First-principles data

Within r2SCAN meta-GGA, TlBiP2S6 (P21) is found to have an n-type DOS effective mass of 4.2 m0, a 300 K effective density of conduction-band states NC of 2.2e+20 per cm³, a spacing of the two lowest CBs of 0.01 eV, a hole effective mass mh* of 1.9 m0, a hole DOS effective mass of 2.3 m0 and a NV (300 K) of 8.9e+19 per cm³. Within r2SCAN meta-GGA, NaNb3Cl8 (R-3m) is found to have an n-type DOS effective mass of 19 m0, a 300 K effective density of conduction-band states NC of 2.1e+21 per cm³, an energy of the next same-spin conduction band above the lowest conduction band of 0.04 eV, a hole effective mass mh* of 4.6 m0, a hole DOS effective mass of 3.4 m0 and a NV (300 K) of 1.6e+20 per cm³. Within r2SCAN meta-GGA, KBeAcF6 (P21/m) is found to have an n-type DOS effective mass of 0.55 m0, a 300 K effective density of conduction-band states NC of 1e+19 per cm³, a spacing of the two lowest CBs of 1.19 eV, a hole effective mass mh* of 7.3 m0, a hole DOS effective mass of 12 m0 and a NV (300 K) of 1.1e+21 per cm³. Within r2SCAN+U, Li2Fe2NpO6 (C2/m) is found to have an n-type DOS effective mass of 9.4 m0, a 300 K effective density of conduction-band states NC of 7.2e+20 per cm³, an energy of the next same-spin conduction band above the lowest conduction band of 0.00 eV, a hole effective mass mh* of 12 m0, a hole DOS effective mass of 12 m0 and a NV (300 K) of 1e+21 per cm³. Within r2SCAN+rVV10, SrAg2SnSe4 (I222) is found to have an n-type DOS effective mass of 0.27 m0, a 300 K effective density of conduction-band states NC of 3.6e+18 per cm³, a spacing of the two lowest CBs of 1.35 eV, a hole effective mass mh* of 0.35 m0, a hole DOS effective mass of 0.38 m0 and a NV (300 K) of 5.9e+18 per cm³. Ca11(CN2)2N6 (P42/mnm) was studied in r2SCAN meta-GGA, where its n-type DOS effective mass equals 0.56 m0, its 300 K effective density of conduction-band states NC equals 1.1e+19 per cm³, its spacing of the two lowest CBs equals 0.33 eV, its hole effective mass mh* equals 2.1 m0, its hole DOS effective mass equals 3.7 m0 and its NV (300 K) equals 1.8e+20 per cm³. C20H17NO (P-1) was studied in r2SCAN+rVV10, where its n-type DOS effective mass equals 7.5 m0, its 300 K effective density of conduction-band states NC equals 5.2e+20 per cm³, its spacing of the two lowest CBs equals 0.02 eV, its hole effective mass mh* equals 12 m0, its hole DOS effective mass equals 7.9 m0 and its NV (300 K) equals 5.6e+20 per cm³. SrSnS3 (R-3) was studied in r2SCAN+rVV10, where its n-type DOS effective mass equals 0.76 m0, its 300 K effective density of conduction-band states NC equals 1.6e+19 per cm³, its spacing of the two lowest CBs equals 0.45 eV, its hole effective mass mh* equals 2.4 m0, its hole DOS effective mass equals 8.8 m0 and its NV (300 K) equals 6.6e+20 per cm³.